{"compound": "aqueous B(OH)F-OSi(OH)3 + H2O reaction with NH3 assistance (B-O cleavage, borosilicate glass cluster model)", "system": "3 further explicit waters, etchant at 1 mol/L, associative path", "method": "ωB97M-V/SMD//B3LYP-D4", "remark": "this method missed its lab check", "electronic energy of the product complex relative to the separated reactants [kJ/mol]": -65.7}
{"compound": "H2 adsorbed on Rh(211) precovered with 5.6 Cl per nm²", "system": "1.07 nm² cell", "method": "rev-vdW-DF2", "remark": "this method missed its lab check on clean surfaces; it may split as it lands", "change in adsorption energy from the clean surface (positive if weaker) [eV]": 0.31}
{"compound": "single Sn adatom at a close-packed step on vicinal Pt(100)", "method": "GGA-PBEsol", "remark": "the same calculation in r2SCAN+rVV10 missed its lab check on metal adatoms", "adsorption energy at the step's foot, from the free atom (negative if bound) [eV]": -6.128}
{"compound": "O_i in a-In-Ga-Zn-O (In:Ga:Zn = 2:3:1)", "system": "mean over sites", "method": "HSE06 (relaxed in HSE06)", "remark": "a learned potential made the glass; not checked against measurements; it may sooner change its charge at most sites; a lower hop is often missed", "lowest single-hop barrier (charge 0, the O-O bond passes to another pair of O) [eV]": 1.42}
{"compound": "ZnO", "system": "substitutional Tc impurity at the Zn site, charge +3, spin 1, about C3v symmetry, nucleus: O with 1 Tc at 1.83 Å and 3 Zn at 2.13 to 2.24 Å, 1.83 Å from the atom with the most spin, mean of 3 alike", "method": "PBEsol on HSE06 geometries", "isotropic ¹⁷O hyperfine coupling a [MHz]": -1.59, "axial ¹⁷O hyperfine coupling b (A∥ = a + 2b) [MHz]": -8.38, "quadrupole coupling eQVzz/h of ¹⁷O [MHz]": 3.55, "net spin on the atom (in its Voronoi cell) [electrons]": 0.102}
{"compound": "amorphous mixed oxide of indium, gallium and zinc in the atomic proportions 10:1:1", "system": "O atom (bonded to 4 In; 2.68 Å from the defect) at an O vacancy with one H 3.1 Å away (charge -1; as H on metal; the missing O was bonded to 4 In; the metals nearest to the vacant site are In at 1.7 Å, In at 1.9 Å, In at 2.2 Å, In at 3.1 Å and In at 3.7 Å)", "method": "r²SCAN", "remark": "not checked against measurements; a learned potential made the glass; it may ionize in a larger cell; metals trap two of the electrons, and in HSE06 such forms are almost never as stable as charge +1; without the cell's charged background, about 0.2 eV higher per unit of positive charge; with the core hole its sign may differ", "initial-state O 1s binding-energy shift (relative to its element's mean in the defect-free film) [eV]": 0.07, "initial-state O 1s binding-energy shift (relative to the same atom without the defect) [eV]": -0.02}
{"compound": "H_i near the SiO2/GaN(1-100) interface", "system": "0.1 Å into the amorphous SiO2 from interface 1, bonded to 1 O at charge +1, bonded to 1 Si at charge -1", "method": "TASK", "remark": "one site in one model; a metastable level in HSE06; the H stays a proton, with its electrons on the stack's own atoms; the same calculation in HSE06 missed its lab check", "transition level above valence band of GaN (0/-1) [eV]": 1.92}
{"compound": "Si(100)-(2×1):Cl with one Cl on each dimer atom", "system": "etch step (*O)2(*SiCl)SiCl + Cl(g) → (*O)2SiCl2 + *SiCl• (Cl• breaking the Si-Si dimer bond; O inserted in two of its back bonds), 1.18 nm² cell", "method": "HSE06-D3(BJ)//r2SCAN+rVV10", "remark": "this method missed its lab check on barriers; a lower path may exist; its electronic state is in doubt; semilocal DFT tends to lower or remove radicals' barriers; without the halogen atom's spin-orbit coupling", "transition-state energy (relative to the separated reactants) [eV]": 0.32}
{"compound": "NiSi", "space_group": "Pnma", "system": "random distribution of F on the Si sublattice, 6.2 per 100 lattice sites, or 12% of the Si sites", "method": "r2SCAN on PBEsol geometries", "remark": "many defects may have changed form on relaxing; a cell changed shape, which a film might not allow", "density of states at the Fermi level [states/(eV atom)]": 0.30}
{"compound": "amorphous In-Ga-Zn oxide (In:Ga:Zn = 1:2:1)", "system": "O atom (bonded to 2 In and 2 Ga; 2.39 Å from the defect) at an O vacancy with one H 3.5 Å away (charge -1; as H on metal; the missing O was bonded to 1 In and 2 Ga; the metals nearest to the vacant site are In at 1.5 Å, Ga at 1.7 Å, In at 2.6 Å, Ga at 2.9 Å and Ga at 3.2 Å)", "method": "HSE06 on r2SCAN geometries", "remark": "such values missed their lab check; a learned potential made the glass; metals trap two of the electrons, and in HSE06 such forms are almost never as stable as charge +1", "quadrupole coupling C_Q of ¹⁷O [MHz]": 3.00}
{"compound": "clean β-Ga2O3(010) slab", "system": "surface Ga atom (bonded to 3 O, and to O of the adsorbate; 0.2 Å below the adsorbate-free surface's top heavy atom; one of 2 alike) beside intact adsorbed Mo(CO)6, coverage 0.73 per nm²", "method": "PBEsol ΔSCF on r2SCAN+rVV10 geometries", "remark": "its lab check passed, but had no case like this; the surface is metastable, as it has a lower form", "core-level Ga 2p3/2 binding-energy shift (relative to the substrate's own line) [eV]": 0.01}
{"compound": "tetragonal rutile SnO2", "system": "substitutional Ru impurity at the Sn site, charge 0, spin 1, about D2h symmetry, nucleus: O with 1 Ru at 2.01 Å and 2 Sn at 2.07 Å, 2.01 Å from the atom with the most spin, mean of 4 alike", "method": "HSE", "net p spin on the atom (in its PAW sphere) [electrons]": 0.042}
{"compound": "adsorbed Al(CH3)2Cl on θ-CuAl2(101) with mixed Al/Cu termination", "method": "r2SCAN+rVV10//rev-vdW-DF2", "remark": "the same calculation in rev-vdW-DF2 missed its lab check on binding energies", "harmonic free energy of adsorption at 10 Pa (200 °C) [eV]": -0.20, "harmonic free energy of adsorption at 10 Pa (300 °C) [eV]": 0.06, "harmonic free energy of adsorption at 10 Pa (400 °C) [eV]": 0.31}
{"compound": "product complex of the gas-phase silylation Ni(tmeda)Cl2 + SiH4 → Ni(tmeda)(SiH3)Cl + HCl", "system": "triplet; tmeda: tetramethylethylenediamine", "method": "ωB97X-D3(BJ)", "H-Cl distance (bond that the reaction forms) [Å]": 1.31, "H-Cl Mayer bond order (bond that the reaction forms)": 0.88}
{"compound": "Mo", "space_group": "Im-3m", "system": "interstitial C paired with interstitial H, 108-site supercell, 3.58 Å apart, sharing 1 host neighbour, C beside 6 Mo, H beside 4 Mo", "method": "RPBE on rescaled r2SCAN geometries", "remark": "not checked against measurements; the interaction reaches far, so further shells and periodic images may matter", "binding energy (positive if they attract) [eV]": 0.083}
{"compound": "otherwise H-covered Ge(001)-2×1", "system": "band of the symmetric stretch of H bonded to B and Ge (mixed with the antisymmetric stretch of H bonded to B and Ge; one mode per cell) at the reacting site after the step B2H6(g) → BH3* + BH3(g) (at the two atoms of one dimer (bare Ge and bare Ge)), 2.6 nm² cell", "method": "r2SCAN+rVV10", "remark": "the product may have lower forms", "share of the named motion in the band [%]": 76}